DFT results

Crystal; Symmetry; System; Functional; Remark; Result
CsGaO2; C2/m; -; PBEsol; -; Debye temperature from elastic constants 358.8 K
TaCrAlC; P63mc; -; r²SCAN; -; calculated Eg 0.00 eV
IrNi5; P-62m; (10-10) surface plane, 11.3 Å thick film; HSE06; -; net magnetic moment μ 0.93 μB/atom
Hf3MnIr2; P4/mmm; -; HSE03; -; calculated Eg 0.00 eV
InGaAl3As5; Cm; (010) surface plane, 8.1 Å thick film; HSE06; -; valence band maximum below the vacuum level 5.67 eV
Zr2Ta3Ir; P63/mmc; (10-10) surface, 4.8 Å film; r²SCAN; -; vacuum work function 3.80 eV
RhPtAl2; P4/mmm; -; MACE-MPA-0 (machine-learned potential); doubtful: the cell and its end members may not have kept one structure; excess enthalpy over a mechanical mixture of Pm-3m RhAl and Pm-3m PtAl -9.350 meV/atom
Mg7TiH16; Fm-3m; Ti_i⁰ defect, 24-atom supercell, referenced to the pure elements; HSE06; doubtful: it includes the strain energy of another functional's geometry; formation enthalpy 1.03 eV
TaNbRu4Rh2; Pmm2; Ir substituting for Ru (site 4 of 4), 1 in 16; N12; -; density of states within about 0.4 eV of the Fermi energy 0.964 states/eV per atom
IrCo2Al4; R-3m; -; PBEsol; -; mean atomic volume 13.3 Å³ per atom
Mn2ZrWO8; Cmmm; -; r²SCAN+rVV10; not the ground state; formation enthalpy -2.57 eV per atom
AsSBr; P21/m; sheet, 3 layers; HISS; -; valence band maximum below the vacuum level 6.95 eV
HgTl; Pm-3m; (110) surface plane, 5.3 Å thick film; LDA (VWN); -; density of states within about 0.2 eV of the Fermi energy 0.589 states/eV per atom
Ir4CuGa3; I4/mmm; (100) surface, 4.2 Å film; HSE06; -; density of states within about 0.2 eV of the Fermi energy 0.563 states/eV per atom
β-WP2; -; Te_P defect (4-fold site), on 1 of 24 sublattice sites; HSE12s; -; density of states within about 0.4 eV of the Fermi energy 0.117 states/eV per atom
Ni8Sn2Sb; Immm; (001) surface, 5.5 Å film; PBEsol+DMFT; -; "maximum long-time d-shell magnetic moment in the paramagnetic phase 0.207 μ_B; maximum equal-time d-shell moment 0.975 μ_B; quasiparticle mass renormalization 1.784"